Computed values

DFT (r2SCAN) gives the Al_{Ru} defect in rhombohedral Ba2LaRuO6 in R-3 (sublattice concentration 1/4) (remark: not the ground state) a total magnetization of the cell of 7 μ_B and a largest local spin magnetic moment μ$_{spin}$ of 1.448 μ_B.
r2SCAN+SOC predicts that the (10$\bar{1}$0) surface plane of rhombohedral ThNF (thorium nitride fluoride) in No. 166 (4.6-Å-thick slab) has an ionization energy of 3.72 eV.
hybrid DFT (HSE06) gives the (010) surface of CaLaAgTe3 in P21/m (6.5 Å film) an electron affinity χ of 3.61 eV.
hybrid DFT (HSE06) gives palladium replacing zirconium in trigonal ZrB$_{2}$ (zirconium boride) in No. 164 (1 of 18 replaced) a N(E) within ~0.4 eV of E$_{F}$ of 0.132 states/eV per atom.
r2SCAN+rVV10 predicts that Pb2CdO2BrCl in P-1 has an electron effective mass m* of 0.46 m_e.
DFT (PBEsol) predicts that orthorhombic Zr$_{4}$Zn$_{6}$Al$_{3}$Sn$_{3}$ in No. 69 has a calculated band-gap energy of 0.00 eV.
SG4 gives a neutral tin-on-germanium antisite defect (site 1 of 3) in tetragonal Si$_{6}$Ge$_{5}$Sn in No. 115 (24-atom host supercell) a calculated HOMO-LUMO gap of 0.018 eV.
DFT (r2SCAN) gives zirconium replacing hafnium in rhombohedral Hf$_{2}$GaN in No. 166 (1 of 14 replaced) a substitution energy E$_{sub}$ of -0.21 eV.
hybrid DFT (HSE06) gives magnesium replacing gold in tetragonal AuCu$_{2}$SbS$_{4}$ in No. 121 (1 of 4 replaced) a calculated widest DOS gap near the Fermi level E$_{F}$ of 0.843 eV and a calculated HOMO-LUMO gap of 0.000 eV.
hybrid DFT (HSE06) predicts that the (100) surface plane of tetragonal Pt$_{4}$Pd$_{4}$Bi in No. 139 (4.2-Å-thick slab) has a work function Φ of 4.91 eV.
DFT (r2SCAN) predicts that orthorhombic Zr$_{4}$N$_{3}$O in No. 65 has a N(E) within ~0.4 eV of E$_{F}$ of 0.332 states/eV per atom, a Voigt–Reuss–Hill shear modulus of 128.4 GPa, a Young's modulus (Voigt–Reuss–Hill average) of 326.6 GPa, a VRH Poisson's ratio of 0.272, a longitudinal wave velocity of the polycrystalline aggregate of 7.517 km/s and a transverse sound velocity v$_{t}$ of the polycrystalline aggregate of 4.207 km/s.
MS0 gives a neutral Sn vacancy (site 1 of 2) in HfSn3O8 in Immm (24-atom cell) a calculated widest DOS gap near the Fermi level E$_{F}$ of 1.009 eV and a calculated HOMO-LUMO gap of 0.000 eV.
DFT (PBEsol) predicts that the (100) surface plane of tetragonal SrMgTiPt$_{2}$ in No. 119 (8.5-Å-thick slab) has a N(E) within ~0.2 eV of E$_{F}$ of 1.125 states/eV per atom.
DFT (PBEsol) gives rhenium replacing zinc in rhombohedral InGaZnO$_{4}$ (indium gallium zinc oxide) in No. 160 (1 of 4 replaced) (remark: doubtful) a total magnetization of the cell of 0.111 μ_B and a largest local spin magnetic moment μ$_{spin}$ of 0.065 μ_B.
DFT (r2SCAN) gives hafnium replacing titanium in rhombohedral Ti$_{2}$PS$_{2}$ in No. 166 (1 of 14 replaced) (remark: doubtful: it includes the strain energy of another functional's geometry) a substitution energy E$_{sub}$ of -0.51 eV.
OFR2 gives gold replacing nickel (next to 4 Co, 4 Fe and 4 Ni) in tetragonal MnFeCo$_{2}$Ni$_{4}$ in No. 99 (1 of 16 replaced) a N(E) within ~0.4 eV of E$_{F}$ of 0.909 states/eV per atom, a DOS spin polarization near E$_{F}$ of -29.94 %, a total magnetization of the cell of 46.83 μ_B and a largest local spin magnetic moment μ$_{spin}$ of 3.363 μ_B.
rVV10 gives a 2D form of trigonal H$_{2}$Cd$_{2}$O$_{3}$ in No. 164 (2-layer slab) an ionization energy of 4.08 eV.
optPBE-vdW gives the (110) surface of Fe8Zn in I4/mmm (11.9 Å film) a N(E) within ~0.2 eV of E$_{F}$ of 1.083 states/eV per atom, a DOS spin polarization near E$_{F}$ of -43.27 % and a largest local spin magnetic moment μ$_{spin}$ of 2.667 μ_B.
DFT (PBEsol) predicts that a neutral palladium monovacancy (site 3 of 4) in tetragonal V$_{2}$Pd$_{9}$Bi in No. 123 (24-atom host supercell) has a N(E) within ~0.4 eV of E$_{F}$ of 0.929 states/eV per atom, a DOS spin polarization near E$_{F}$ of 50.17 %, a total magnetization of the cell of 4.763 μ_B and a largest local spin magnetic moment μ$_{spin}$ of 1.410 μ_B.
DFT-LDA gives a film, in (0001) orientation, of RuIr$_{2}$Co$_{2}$ (~10 Å thick, indexed on the ordered crystal's axes, outermost Ir replaced by Cu) a calculated band-gap energy of 0.00 eV.
DFT (r2SCAN) predicts that a neutral carbon monovacancy (site 1 of 2) in monoclinic HfTa$_{5}$C$_{6}$ in No. 12 (36-atom host supercell) has a N(E) within ~0.4 eV of E$_{F}$ of 0.289 states/eV per atom.
DD-PBE0 gives bismuth replacing tantalum in pyrochlore calcium pyrotantalate (1 of 8 replaced) (remark: doubtful) a calculated widest DOS gap near the Fermi level E$_{F}$ of 2.646 eV.
hybrid DFT (HSE06) gives indium replacing titanium in tetragonal Ti$_{2}$Ag in No. 139 (1 of 18 replaced) a N(E) within ~0.4 eV of E$_{F}$ of 0.430 states/eV per atom.
hybrid DFT (HSE06) gives a neutral rhodium monovacancy (14-fold site) in tetragonal Y$_{2}$Rh$_{5}$P$_{2}$ in No. 123 (36-atom cell, chemical potentials of the pure elements) (remark: doubtful: it includes the strain energy of another functional's geometry) a defect formation energy of 1.63 eV.
HISS gives a neutral Hf-on-Ba antisite in Ba2HfFeO6 in Fm-3m (30-atom cell) a total magnetization of the cell of 14 μ_B and a largest local spin magnetic moment μ$_{spin}$ of 4.237 μ_B.
r2SCAN+SOC gives the (100) surface plane of tetragonal Ca$_{2}$Ir$_{2}$In in No. 127 (6.9-Å-thick slab) (remark: doubtful: it includes the strain energy of another functional's geometry) a surface energy σ of 1.12 J/m².
DFT (r2SCAN) predicts that the (10-10) surface of Mg3Pd2Ag3 in P-62m (18.8 Å film) has a work function Φ of 4.02 eV.
DFT (r2SCAN) predicts that trigonal ordered InP$_{0.625}$As$_{0.375}$ in No. 156 has an a-axis lattice constant of 4.220 Å and a c of 27.74 Å.
DFT (r2SCAN) gives tetragonal TiCuAl$_{6}$ in No. 123 a N(E) within ~0.4 eV of E$_{F}$ of 0.484 states/eV per atom.
optPBE-vdW gives phosphorus replacing nitrogen in monoclinic Zr$_{6}$N in No. 12 (1 of 4 replaced) (remark: doubtful: it includes the strain energy of another functional's geometry) a substitution energy E$_{sub}$ of 2.26 eV.
DFT-LDA predicts that monoclinic Hf$_{3}$VS$_{4}$Se$_{4}$ in No. 6 has a N(E) within ~0.4 eV of E$_{F}$ of 0.363 states/eV per atom, a DOS spin polarization near E$_{F}$ of 61.79 % and a largest local spin magnetic moment μ$_{spin}$ of 1.051 μ_B.
DFT (r2SCAN) gives zinc replacing aluminum (site 1 of 5) in monoclinic In$_{2}$Al$_{5}$As$_{6}$Sb in No. 8 (1 of 10 replaced) an a-axis lattice constant of 18.25 Å, a cell parameter along the b axis of 4.093 Å, a c of 10.18 Å, an average distance from the dopant site to its 4 nearest neighbors of 2.469 Å and a volume change per atom of -0.242 %.